Computed values

Within GGA-PBE, CsCl-type AgSc (remark: doubtful) is found to have a mean Fermi velocity of 4.330 10⁵ m/s. Within r²SCAN, AlCu (space group Pmma) (remark: doubtful) is found to have a mean Fermi velocity of 7.857 10⁵ m/s. hexagonal LaTe (space group P6_3/mmc) was studied in GGA-PBEsol, where its mean Fermi velocity equals 3.806 10⁵ m/s, its shear modulus (Hill average) equals 25.56 GPa, its Young's modulus (Hill average) equals 66.97 GPa, its elastic constant C11 equals 72.81 GPa, its elastic constant C12 equals 41.26 GPa and its elastic constant C13 equals 54.18 GPa. Within PBE+SOC, B2 RuTi (space group Pm-3m) (remark: doubtful) is found to have a mean Fermi velocity of 6.291 10⁵ m/s. Within r²SCAN+D3(BJ), hexagonal InCuPd2 (space group P-6m2) (at the lattice parameters of Ag2CuIn) is found to have a mean Fermi velocity of 6.638 10⁵ m/s. Within r²SCAN, α-Ti (pressure: 12 GPa) (remark: doubtful) is found to have a mean Fermi velocity of 3.189 10⁵ m/s. Within revPBE, hcp Re (space group P63/mmc) (-1.2% biaxial strain in the (0001) plane) (remark: doubtful) is found to have a mean Fermi velocity of 5.572 10⁵ m/s. Within LDA, alpha-Sc is found to have a mean Fermi velocity of 2.466 10⁵ m/s. Within r²SCAN+rVV10, TiMoCu2 (space group P-6m2) (on the lattice of TiTaCu2) (remark: doubtful) is found to have a mean Fermi velocity of 2.643 10⁵ m/s. cubic Ga2LiGe (space group Fm-3m) was studied in GGA-PBEsol (remark: doubtful), where its mean Fermi velocity equals 7.005 10⁵ m/s. hcp Mg (space group P63/mmc) (+4.5% biaxial strain in the (10-10) plane, other dimensions held) was studied in PBE+rVV10L (remark: doubtful), where its mean Fermi velocity equals 9.627 10⁵ m/s and its energy relative to the unstrained cell equals 19.46 meV/atom. B2 PdCu was studied in optB88-vdW, where its mean Fermi velocity equals 3.786 10⁵ m/s. hcp Cd (+0.75% biaxial strain parallel to (10-10)) was studied in r²SCAN, where its mean Fermi velocity equals 13.66 10⁵ m/s, its Drude plasma energy (mean over directions) equals 7.824 eV, its resistivity times mean free path, ρλ (mean over directions) equals 12.71 10⁻¹⁶ Ω m² and its mean in-plane stress, positive in tension equals 0.735 GPa. CsCl-type AgLi (space group Pm-3m) was studied in LDA (remark: doubtful), where its mean Fermi velocity equals 8.627 10⁵ m/s. Within GGA-PBEsol, L12 Tl3La (remark: doubtful) is found to have a mean Fermi velocity of 6.340 10⁵ m/s. Within r²SCAN+rVV10, trigonal GaInNAs (space group P3m1) (remark: doubtful) is found to have a mean Fermi velocity of 3.472 10⁵ m/s.